Measurements on BaSe2 (ThC2 type, C2/c) find a density of 4.94 g/cm³ (X-ray diffraction). optB86b-vdW gives BaSe2 [P63/mmc] a density ρ of 4.19 g/cm³ and a decomposition energy (negative if stable) of 221 meV/atom.
r2SCAN predicts that TiGeSi [#15] has a r2SCAN square-wire resistivity ρ (w = 8 nm, T = 300 K, any SOC correction included) of 25.7 μΩ cm, a τ_Drude (300 K, r2SCAN, SOC-corrected where applicable) of 13.8 fs, a ρph(77 K) from Ziman's formula (r2SCAN, with any SOC correction) of 1.27 μΩ cm, a plasma frequency (r2SCAN, with any SOC correction) of 5.18 eV, a phonon-limited TCR at 300 K (r2SCAN, including any SOC correction) of 0.397 % per K and a resistivity anisotropy ρ_max/ρ_min (r2SCAN, with any spin-orbit correction) of 1.15.
r²SCAN+D4 gives the (001) facet of HfPo [#129] an E_surf of 0.17 J/m2.
HSE06+D3 predicts that PbBi2Te2Se2 [#166] has a mean atomic volume of 29.9 A^3/atom.
r2SCAN gives MgCo6Si6 [#191] a density ρ of 6.01 g/cm³, a decomposition energy (negative if stable) of 108 meV/atom, an atomization energy per atom of 4.80 eV per atom and a D(EF) of 0.32 per eV per atom.
Experiment gives Fe3Ge (Pm-3m) a saturation moment per atom of 1.65 μB (cubic L1_2 (ε1), 0 K). revTPSS predicts that Fe3Ge [#221] has a magnetic moment per atom of 1.60 Bohr magnetons per atom.
HSE06, on the structure from r²SCAN+rVV10 gives Hf4Zr6Ir9AuGe2Sb8 [#8] an optical dielectric constant ε∞ calculated with HSE06 of 13.99.
r2SCAN gives ScBC [#194] an E_f of -0.66 eV per atom.
r2SCAN gives K2NaTlZn6O8 [#4] a calculated smallest direct gap of 2.46 eV.
r2SCAN gives the (001) facet of GeAs2 [#113] an ionization energy of 5.60 eV.
r2SCAN predicts that the (102) facet of CaCo2Zn2 [#139] has an E_surf of 0.87 J/m2.
r²SCAN+rVV10, from the optical spectrum gives In4Ge4O13F [#216] an intraband plasma energy ħω_p of 2.46 eV.
r2SCAN predicts that La3RhO [#62] has a mean atomic volume of 24.1 A^3/atom.
PBEsol predicts that CoAl4Ge [#140] has a shear modulus μ of 50 GPa and a modulus of elasticity of 129 GPa.
r²SCAN+rVV10 gives the (11-22) surface of InPb2Bi [P-6m2] a work function φ of 3.92 eV.
HSE06 predicts that In2GeCl6 [#225] has a calculated smallest direct gap of 3.04 eV and a calculated E_gap with SO coupling of 1.77 eV.
r2SCAN predicts that K4HgGa12Sb4P6 [#217] has a mean atomic volume of 23.8 A^3/atom.
HSE06 predicts that Ge3Te2Se [P3m1] has a calculated smallest direct gap of 0.93 eV.
r2SCAN gives Cs2YReN4 [#31] a magnetic moment per atom of 0.00 Bohr magnetons per atom.
r²SCANh predicts that Rb3LuGe2O7 [P63/mmc] has a high-frequency dielectric constant of 2.83, a lowest optical phonon frequency ω_opt(Γ) of -53 cm⁻¹ and a maximum phonon frequency ω_max at Γ (with NAC) of 933 cm⁻¹.
Experiment gives Ag2ZnSnS4 (pirquitasite, I-4) a density of 4.822 g/cm³ (X-ray density, natural mineral). r²SCAN+rVV10 predicts that Ag2ZnSnS4 [Pm] has a density ρ of 5.35 g/cm³, a decomposition energy (negative if stable) of 76 meV/atom and an atomization energy per atom of 3.39 eV per atom.
When HfTiO4 (Pbcn) is measured, the density is 7.21 g/cm³. r²SCAN+rVV10 predicts that HfTiO4 [#18] has a density ρ of 7.20 g/cm³, a decomposition energy (negative if stable) of 45 meV/atom and an atomization energy per atom of 7.41 eV per atom.
r²SCAN+rVV10 gives the (100) facet of In2Al3Sb5 [#119] an E_surf of 0.67 J/m2.
r2SCAN gives TlBa2Sr2V3O12 [#11] a density ρ of 4.74 g/cm³, a decomposition energy (negative if stable) of 34 meV/atom and an atomization energy per atom of 5.80 eV per atom.
r2SCAN gives Ca3Mg2Al4Si4P2 [#12] a mean atomic volume of 21.3 A^3/atom.
strained cells' levels (r²SCAN, without spin-orbit coupling) predicts that LuWB4 [#55] (temperature: 600, bands: hse06, carriers: holes, doping: 19) has a DP constant for holes of 3.3 eV.
r²SCAN+rVV10 predicts that Al2TeS4 [#87] (temperature: 300) has a r2SCAN BTE lattice thermal conductivity along c at 300 K of 9.57 W/mK.
r2SCAN predicts that Bi2Ru2O7 pyrochlore has a shear modulus μ of 87 GPa and a modulus of elasticity of 226 GPa.
r²SCAN+U predicts that TaVO4 [#109] has a mean free path at which the normalized cumulative κph reaches 0.5 at 300 K in r²SCAN+U BTE calculations of 57.0 nm and a relative weight of four-phonon processes in the scattering of heat-conducting phonons at 300 K (r2SCAN+U Boltzmann transport) of 5.8 %.
r2SCAN gives the (10-17) facet of Sn2PSe [#166] an E_surf of 0.29 J/m2.
HSEsol gives Al2SnO5 [Cm] a calculated smallest direct gap of 5.19 eV, a calculated E_gap with SO coupling of 4.93 eV, a density ρ of 4.39 g/cm³ and a decomposition energy (negative if stable) of 113 meV/atom.
r²SCAN+rVV10 predicts that Tl2ZnSnTe4 [#121] has a mean atomic volume of 31.6 A^3/atom.